Within r2SCAN, an In atom (bonded to 5 O; 3.03 Å from the defect) at interstitial H (charge -1; as a hydroxyl; nearest metals Zn at 2.5 Å, Zn at 2.7 Å, In at 2.8 Å, In at 2.8 Å and In at 3.0 Å) in a-InZnO (In:Zn = 1:1) (remark: not checked against measurements; a learned potential made the glass; it may ionize in a larger cell; metals trap two of the electrons, and in HSE06 such forms are almost never as stable as charge +1; without the cell's charged background, about 0.2 eV higher per unit of positive charge; with the core hole its sign may differ) is found to have an initial-state indium 1s core-electron binding energy minus its mean value in the film without defects of -0.19 eV and an initial-state In 1s core-level binding energy shift relative to the same atom in the defect-free structure of 0.05 eV.

An In atom (bonded to 5 O; 3.14 Å from the defect) at interstitial H (charge +1; as a hydroxyl; nearest metals Ga at 2.4 Å, In at 2.8 Å, Ga at 2.8 Å, Ga at 3.0 Å and In at 3.1 Å) in amorphous multicomponent oxide with In, Ga and Zn cations in a mole ratio of 1:4:1 was studied in r2SCAN (remark: not checked against measurements; a learned potential made the glass; without the cell's charged background, about 0.2 eV higher per unit of positive charge; with the core hole its sign may differ), where its initial-state indium 1s core-electron binding energy minus its mean value in the film without defects equals -0.26 eV and its initial-state In 1s core-level binding energy shift relative to the same atom in the defect-free structure equals 0.11 eV.

An In atom (bonded to 5 O; 3.40 Å from the defect) at interstitial H (charge +1; as a hydroxyl; nearest metals In at 2.7 Å, In at 2.8 Å, Zn at 2.8 Å, In at 2.9 Å and In at 3.1 Å) in a-InZnO (In:Zn = 2:1) was studied in r2SCAN (remark: not checked against measurements; a learned potential made the glass; without the cell's charged background, about 0.2 eV higher per unit of positive charge; with the core hole its sign may differ), where its initial-state indium 1s core-electron binding energy minus its mean value in the film without defects equals 0.34 eV and its initial-state In 1s core-level binding energy shift relative to the same atom in the defect-free structure equals 0.10 eV.

An In atom (with a share of the trapped electrons; neighbours O at 2.19, 2.20, 2.25, 2.33 and 2.50 Å; nearest metal In at 2.95 Å; 2.49 Å from the defect) at an O vacancy holding one H (charge -1; as H on metal; the missing O was bonded to 1 In, 1 Ga and 1 Zn; nearest metals In at 1.9 Å, Ga at 2.0 Å, Zn at 2.4 Å, In at 2.5 Å and Ga at 3.0 Å) in amorphous multicomponent oxide with In, Ga and Zn cations in a mole ratio of 3:2:1 was studied in r2SCAN (remark: not checked against measurements; a learned potential made the glass; it may ionize in a larger cell; metals trap two of the electrons, and in HSE06 such forms are almost never as stable as charge +1; includes a lasting rearrangement of the glass; without the cell's charged background, about 0.2 eV higher per unit of positive charge; with the core hole its sign may differ), where its initial-state indium 1s core-electron binding energy minus its mean value in the film without defects equals 0.33 eV and its initial-state In 1s core-level binding energy shift relative to the same atom in the defect-free structure equals -0.01 eV.

An In atom (bonded to 5 O; to 6 O without the defect; 2.33 Å from the defect) at interstitial H (charge -1; as a hydroxyl; nearest metals In at 2.3 Å, In at 2.4 Å, In at 2.7 Å, In at 2.9 Å and In at 2.9 Å) in a-InGaO (In:Ga = 3:1) was studied in r2SCAN (remark: not checked against measurements; a learned potential made the glass; metals trap two of the electrons, and in HSE06 such forms are almost never as stable as charge +1; without the cell's charged background, about 0.2 eV higher per unit of positive charge; with the core hole its sign may differ), where its initial-state indium 1s core-electron binding energy minus its mean value in the film without defects equals 0.28 eV and its initial-state In 1s core-level binding energy shift relative to the same atom in the defect-free structure equals -0.18 eV.

An In atom (bonded to 5 O; 2.89 Å from the defect) at interstitial H (charge +1; as a hydroxyl; nearest metals Zn at 2.5 Å, In at 2.8 Å, In at 2.9 Å, In at 2.9 Å and In at 3.0 Å) in amorphous multicomponent oxide with In, Ga and Zn cations in a mole ratio of 10:1:1 was studied in r2SCAN (remark: not checked against measurements; a learned potential made the glass; without the cell's charged background, about 0.2 eV higher per unit of positive charge; with the core hole its sign may differ), where its initial-state indium 1s core-electron binding energy minus its mean value in the film without defects equals 0.96 eV and its initial-state In 1s core-level binding energy shift relative to the same atom in the defect-free structure equals 0.14 eV.

An In atom (with a share of the trapped electrons; neighbours O at 2.17, 2.17, 2.18 and 2.34 Å; nearest metal In at 2.80 Å; 4.26 Å from the defect) at an O vacancy holding one H (charge -1; as H on metal; the missing O was bonded to 3 In and 1 Ga; nearest metals Ga at 2.0 Å, In at 2.3 Å, In at 2.3 Å, In at 2.4 Å and Ga at 2.8 Å) in amorphous multicomponent oxide with In, Ga and Zn cations in a mole ratio of 2:3:1 was studied in r2SCAN (remark: not checked against measurements; a learned potential made the glass; it may ionize in a larger cell; metals trap two of the electrons, and in HSE06 such forms are almost never as stable as charge +1; includes a lasting rearrangement of the glass; without the cell's charged background, about 0.2 eV higher per unit of positive charge; with the core hole its sign may differ), where its initial-state indium 1s core-electron binding energy minus its mean value in the film without defects equals -0.07 eV and its initial-state In 1s core-level binding energy shift relative to the same atom in the defect-free structure equals -0.27 eV.

Within r2SCAN, an In atom (bonded to 6 O; 3.95 Å from the defect) at an O vacancy (charge +2; the missing O was bonded to 3 In; nearest metals In at 2.2 Å, In at 2.3 Å, In at 2.4 Å, In at 3.1 Å and In at 3.2 Å) in amorphous In2O3 (remark: not checked against measurements; a learned potential made the glass; without the cell's charged background, about 0.2 eV higher per unit of positive charge; with the core hole its sign may differ) is found to have an initial-state indium 1s core-electron binding energy minus its mean value in the film without defects of 0.13 eV and an initial-state In 1s core-level binding energy shift relative to the same atom in the defect-free structure of 0.02 eV.

Within r2SCAN, an In atom (bonded to 6 O; 3.33 Å from the defect) at an O vacancy with one H 2.9 Å away (charge -1; as H on metal; the missing O was bonded to 2 In, 1 Ga and 1 Zn; the metals nearest to the vacant site are Ga at 1.4 Å, In at 2.0 Å, In at 2.2 Å, Zn at 2.4 Å and Ga at 3.2 Å) in amorphous multicomponent oxide with In, Ga and Zn cations in a mole ratio of 3:1:1 (remark: not checked against measurements; a learned potential made the glass; the structure isn't a minimum in HSE06; it may ionize in a larger cell; metals trap two of the electrons, and in HSE06 such forms are almost never as stable as charge +1; without the cell's charged background, about 0.2 eV higher per unit of positive charge; with the core hole its sign may differ) is found to have an initial-state indium 1s core-electron binding energy minus its mean value in the film without defects of 0.40 eV and an initial-state In 1s core-level binding energy shift relative to the same atom in the defect-free structure of -0.05 eV.

Within r2SCAN, an In atom (bonded to 5 O; 2.26 Å from the defect) at an O vacancy with one H 4.1 Å away (charge +1; as H on metal; the missing O was bonded to 4 In; the metals nearest to the vacant site are In at 2.2 Å, In at 2.3 Å, In at 2.5 Å, In at 2.7 Å and Zn at 2.9 Å) in amorphous In-Zn oxide (In:Zn = 5:1) (remark: not checked against measurements; a learned potential made the glass; without the cell's charged background, about 0.2 eV higher per unit of positive charge; with the core hole its sign may differ) is found to have an initial-state indium 1s core-electron binding energy minus its mean value in the film without defects of 0.09 eV and an initial-state In 1s core-level binding energy shift relative to the same atom in the defect-free structure of -0.03 eV.

An In atom (neighbours O at 2.08, 2.13, 2.18, 2.26 and 2.30 Å; H at 1.84 Å; nearest metal Ga at 3.09 Å; 1.84 Å from the defect) at an O vacancy holding one H (charge -1; as H on metal; the missing O was bonded to 1 In and 2 Ga; nearest metals Ga at 1.6 Å, Ga at 1.6 Å, In at 2.3 Å, In at 3.4 Å and Ga at 3.6 Å) in a-InGaO (In:Ga = 1:1) was studied in r2SCAN (remark: not checked against measurements; a learned potential made the glass; metals trap two of the electrons, and in HSE06 such forms are almost never as stable as charge +1; without the cell's charged background, about 0.2 eV higher per unit of positive charge; with the core hole its sign may differ), where its initial-state indium 1s core-electron binding energy minus its mean value in the film without defects equals -0.10 eV and its initial-state In 1s core-level binding energy shift relative to the same atom in the defect-free structure equals 0.21 eV.

An In atom (bonded to 6 O; 3.26 Å from the defect) at an O vacancy holding one H (charge +1; as H on metal; the missing O was bonded to 1 In and 2 Ga; nearest metals Ga at 1.8 Å, Ga at 2.0 Å, In at 2.6 Å, In at 3.3 Å and In at 3.3 Å) in a-InGaO (In:Ga = 2:1) was studied in r2SCAN (remark: not checked against measurements; a learned potential made the glass; without the cell's charged background, about 0.2 eV higher per unit of positive charge; with the core hole its sign may differ), where its initial-state indium 1s core-electron binding energy minus its mean value in the film without defects equals 0.27 eV and its initial-state In 1s core-level binding energy shift relative to the same atom in the defect-free structure equals 0.00 eV.